the gas-phase dissociative ionization e⁻ + RhCp(CO)(PF3) → Rh(CO)(PF3)⁺ + Cp + 2 e⁻ / ωB97M-V//ωB97X-D3(BJ) (remark: not checked against measurements) / E_th (thermochemical, 0 K): 11.35 eV
electron-impact ion-pair formation from gas-phase PO(OH) yielding PO⁺ and OH⁻ / r2SCAN-D4//ωB97X-D3(BJ) (remark: not checked against measurements) / E_th (thermochemical, 0 K): 11.65 eV
gas-phase dissociative ionization e⁻ + ZnMe(SiH3) → ZnMe + SiH3⁺ + 2 e⁻ / r2SCAN-D4//ωB97X-D3(BJ) (remark: not checked against measurements) / E_th (thermochemical, 0 K): 11.16 eV
gas-phase dissociative attachment (e + BCl2(OSiH3) → SiH3O + BCl2⁻) / B2GP-PLYP-D3(BJ)//ωB97X-D3(BJ) (remark: not checked against measurements) / E_th (thermochemical, 0 K): 5.20 eV
gas-phase dissociative electron attachment e⁻ + Mo(NtBu)2 → Mo(NtBu)⁻ + NtBu / PBE0-D3(BJ)//ωB97X-D3(BJ) (remark: not checked against measurements; a ground state's spin is unsure) / E_th (thermochemical, 0 K): 3.94 eV
the gas-phase dissociative electron attachment e⁻ + InCl2(NSi2H6) → InCl(NSi2H6) + Cl⁻ / r2SCAN-D4//ωB97X-D3(BJ) (remark: not checked against measurements) / E_th (thermochemical, 0 K): 0.14 eV
the gas-phase dissociative electron attachment e⁻ + NbOCl3 → NbOCl2 + Cl⁻ / CCSD(T)//ωB97X-D3(BJ) (remark: not checked against measurements; some of this molecule's thresholds have a large triples correction) / E_th (thermochemical, 0 K): 0.94 eV
gas-phase ion-pair formation e⁻ + Mo(iPrCp)2H2 → Mo(iPrCp)2H⁺ (rearranged) + H⁻ + e⁻ / ωB97M-V//ωB97X-D3(BJ) (remark: not checked against measurements; a ground state's spin is unsure) / E_th (thermochemical, 0 K): 7.81 eV
gas-phase dissociative ionization e⁻ + V(NEtMe)4 → V(NEtMe)3⁺ (rearranged) + NEtMe + 2 e⁻ / B2GP-PLYP-D3(BJ)//ωB97X-D3(BJ) (remark: not checked against measurements; spin-contaminated) / E_th (thermochemical, 0 K): 8.63 eV
the gas-phase dissociative ionization e⁻ + ZrF2(NMe2)2 → ZrF2(NMe2) + NMe2⁺ + 2 e⁻ / ωB97M-V//ωB97X-D3(BJ) (remark: not checked against measurements; a ground state's spin is unsure; the ion is taken intact, though it has a lower isomer) / E_th (thermochemical, 0 K): 12.56 eV
gas-phase dissociative ionization e⁻ + AsHEt → AsH + C2H5⁺ + 2 e⁻ / ωB97M-V//ωB97X-D3(BJ) (remark: not checked against measurements) / E_th (thermochemical, 0 K): 10.39 eV
gas-phase dissociative ionization e⁻ + Ta(NEt)F3 → Ta(NEt)F2 + F⁺ + 2 e⁻ / PBE0-D3(BJ)//ωB97X-D3(BJ) (remark: not checked against measurements) / E_th (thermochemical, 0 K): 23.79 eV
polar dissociation of an isolated PtBr2(CO) molecule to PtBr2⁻ and CO⁺ by electron impact / B2GP-PLYP-D3(BJ)//ωB97X-D3(BJ) (remark: not checked against measurements) / E_th (thermochemical, 0 K): 12.32 eV
gas-phase ion-pair formation e⁻ + RhCp(py) → Rh(py)⁺ (rearranged) + Cp⁻ + e⁻, py: pyridine / B2GP-PLYP-D3(BJ)//ωB97X-D3(BJ) (remark: not checked against measurements) / E_th (thermochemical, 0 K): 8.59 eV
electron-impact fragmentation of AlH2(OH) gas into the cation AlH(OH)⁺ and the atomic anion H⁻ / CCSD(T)//ωB97X-D3(BJ) (remark: not checked against measurements) / E_th (thermochemical, 0 K): 9.93 eV
gas-phase dissociative ionization e⁻ + SeH(SMe) → SeH + SMe⁺ + 2 e⁻ / CCSD(T)//ωB97X-D3(BJ) (remark: not checked against measurements) / E_th (thermochemical, 0 K): 11.52 eV